DFT results

pristine W(110), reaction [C4H10O3P]H* + Hf(OtBu)4 → [C4H10O3P]Hf(OtBu)3* + tBuOH (Hf(OtBu)4 = tetrakis(tert-butoxo)hafnium) at a full inhibitor layer of butylphosphonic acid (bound by BuPO3H2 → PC4H10O3* + ½ H2; 5.4 per nm²), less one molecule per cell,, 1.48 nm² surface unit cell, gas-phase pressure of 10 Pa
functional: transition-state theory on rev-vdW-DF2//r2SCAN+rVV10
remark: not checked against measurements; a product has no bond to the surface, and might desorb; the reference layer relaxed to a lower form; with estimated vibrations
log10[k_des(product) (s⁻¹)] at 250 °C: 12.3

bare TiN(100), reaction Mn(EtCp)2 → Mn(EtCp)* + EtCp* (Mn(EtCp)2 = bis(ethylcyclopentadienyl)manganese), 1.16 nm² cell
functional: rev-vdW-DF2//r2SCAN+rVV10
remark: r2SCAN+rVV10 missed its lab check on barriers; a higher saddle may lie on the way; a lower path may exist; a structure isn't fully relaxed; crowded by its periodic images; the gas's spin state is unsure
ETS relative to the separated reactants: -1.85 eV

bare cubic TaN(100), distorted, reaction EtOH → OEt* + H* (by O-H scission, with the H going to the surface's N; EtOH = ethanol), 1.54 nm² cell, gas at 10 Pa
functional: transition-state theory on optB88-vdW//r2SCAN+rVV10
remark: r2SCAN+rVV10 missed its lab check on sticking probabilities; a structure isn't fully relaxed; its electronic state is in doubt; the ideal slab's distortion is peculiar to this cell; the product can fall back, so it assumes a further step that takes 1 s
log10 of the net turnover frequency in s⁻¹ at 150 °C, neglecting competing reactions: 4.6
log10 of the net turnover frequency in s⁻¹ at 250 °C, neglecting competing reactions: 3.5
log10 of the net turnover frequency in s⁻¹ at 350 °C, neglecting competing reactions: 0.9
log10 of the net turnover frequency in s⁻¹ at 450 °C, neglecting competing reactions: -1.0

silicon (100)-(2×1) surface in which every dimer carries one NH2 group and one hydrogen atom (NH2 always on the same side of the row), tricarbonyl(trimethylenemethane)ruthenium adsorbed, 1.18 nm² supercell
functional: r2SCAN+rVV10
nearest-neighbour distance from the molecule's O to surface H: 2.29 angstrom